Task: estimate the transition-state theory on PBEsol result for a single Cu adatom on a pseudomorphic Co monolayer on Cu(100) (remark: not checked against measurements; the added element's arrangement is assumed).
Answer: hopping rate per path in the easiest direction at 25 °C 190 s⁻¹, hopping rate per path in the easiest direction at 100 °C 22000 s⁻¹, hopping rate per path in the easiest direction at 250 °C 4.9e+06 s⁻¹ and hopping rate per path in the easiest direction at 400 °C 9.8e+07 s⁻¹

Q: What does r²SCAN+rVV10 give for aniline adsorbed on TiN(111), with a full layer of O in the places of the next N, and H on one O in three (coverage 1.08 per nm², intact) (remark: an idealized termination)?
A: The smallest H-acceptor separation among surface-donated O-H···N hydrogen bonds is 1.73 Å and the largest Δr(C–N) upon adsorption is 0.023 Å.

Q: What does rev-vdW-DF2 give for CH₃CH₂C(O)CHCCHCHCH(a) → CH₃CHC(O)CHCCHCHCH(a) + H(a) on the Ru(0001) facet?
A: The stretched C-H bond length in the TS geometry (bond breaking) is 1.47 Å, the imaginary frequency of the transition state (magnitude, rigid slab) is 856 cm-1, the q_ads(TS), net Bader charge is -1.27 e and the zero-point energy correction to the forward activation energy is -0.13 eV.

Task: estimate the ωB97X-D3(BJ) result for the gas-phase oxidative addition Rh(MeCp) + HI → RhH(MeCp)I.
Answer: Hirshfeld atomic charge on rhodium in reactant 1 0.23 e, r(I-H) for the reacting bond of reactant 2 1.61 Å, I–H Mayer bond order in the second reactant (reacting bond) 0.99 and charge on the iodine centre in the second reactant by Hirshfeld partitioning -0.06 e

Q: What does r²SCAN+rVV10 give for wz-Al₀.₇₅Sc₀.₂₅N:Ca,Si with 4.17% Ca and 4.17% Si as percentages of all cation sites (stress-free, one quasi-random Al32Sc12Si2Ca2N48 cell) (remark: this method missed its lab check)?
A: The ion-clamped dielectric constant perpendicular to c is 4.86 and the electronic contribution-only relative permittivity ε∞,33, 3 ∥ c is 5.05.

Task: estimate the HSE06 ΔSCF on r²SCAN geometries result for the N_B defect in hexagonal BN (at the measured lattice, charge 0, atom: B with 3 N at 1.44 to 1.45 Å, 2.5 Å from the defect) (remark: such values missed their lab check, which had only other elements).
Answer: B 1s binding energy shift with respect to the pristine bulk 0.12 eV

Q: What does transition-state theory on rev-vdW-DF2//r²SCAN+rVV10 (no better than guessing on published processes) give for the initial uptake of MoO2Cl2 after the inhibitor butanethiol (100 Pa; a layer with a one-molecule gap in each cell wherever it stays) on TiN(111), with a full layer of NH in the places of the next N versus amorphous HfO2 with 6.7 OH per nm² (precursor at 10 Pa) (remark: this method missed its lab check on sticking probabilities; first steps on ideal surfaces, not a film's selectivity; one patch of a glass that a learned potential made; the limits are for a further step that takes 1 s or no time; this approach missed its lab check on selectivity)?
A: The lower limit of log10 of the uptake rate on NH-covered TiN over that on HfO2 (250 °C) is -7.1 and the upper limit of log10 of the uptake rate on NH-covered TiN over that on HfO2 (250 °C) is -2.8.

Q: What does rev-vdW-DF2 give for CH₂CH(CH)O* + O* -> CH₂CH(C)O* + OH* on Mo (321) (remark: not checked against measurements)?
A: The energy of reaction with all species adsorbed separately is 0.10 eV.

Task: estimate the optB88-vdW//rev-vdW-DF2 result for the decomposition of chemisorbed or physisorbed SiH₃ to surface-bound SiH₂ and H on Ni/Si-terminated NiSi(111) (remark: not checked against measurements).
Answer: energy of reaction with all species adsorbed separately -0.39 eV

Task: estimate the ωB97M-V/SMD//B3LYP-D4 result for the aqueous oxidation of the Ge-H bond of GeH(GeH3)F-H (a cluster model of germanium) by HO2⁻ (3 further explicit waters, etchant at 1 mol/L, multistep oxidation) (remark: this method missed its lab check).
Answer: electronic energy of the pre-reaction complex with respect to the separated reactants -25.0 kJ mol⁻¹, electronic energy of the first transition structure (Ge–O formation accompanied by 2 H transfers) measured from the reactants at infinite separation -18.7 kJ mol⁻¹, ΔEel(separated reactants → intermediate adduct) -75.6 kJ mol⁻¹ and relative electronic energy of the product complex (separated reactants set to zero) -455.2 kJ mol⁻¹

Task: estimate the HSE06 (relaxed in HSE06) result for interstitial F in a non-crystalline In-Ga-Zn mixed oxide (In:Ga:Zn = 3:2:1 by moles of metal) (at a site where it rests at charge -1 as a fluoride ion, with F bonded to Ga at 1.91 Å, In at 2.49 Å, Fermi level at the conduction band minimum, against ½F2) (remark: a learned potential made the glass; not checked against measurements; one site in one model).
Answer: E_form, charge state -1 -3.38 eV

Task: estimate the LAK with a full core hole on r²SCAN geometries result for an O atom (neighbours Ga at 1.91 Å (which has 3 O), Zn at 2.02 Å (4 O), Zn at 2.07 Å (4 O), Zn at 2.08 Å (4 O); 2.74 Å from the defect) at an O vacancy (charge 0; the missing O was bonded to 2 Ga and 1 Zn; nearest metals Ga at 1.4 Å, Ga at 1.5 Å, Zn at 2.8 Å, In at 2.9 Å and In at 3.4 Å) in amorphous InGaZnO₄ (1 eV broadening, energy scale calibrated to ZnO's measured peak) (remark: such values missed their lab check; a learned potential made the glass; includes a lasting rearrangement of the glass).
Answer: O K-edge XANES onset energy at σ = 0.25 Mb 531.98 eV, centre of gravity of the oxygen K-edge X-ray absorption spectrum over 528–548 eV 538.48 eV, O K-edge XANES peak energy (peak 1 of 3) 534.0 eV, hν at the 2nd of 3 O K-edge absorption maxima 537.4 eV and energy of the 3rd of 3 peaks in the O K-edge XAS spectrum 546.1 eV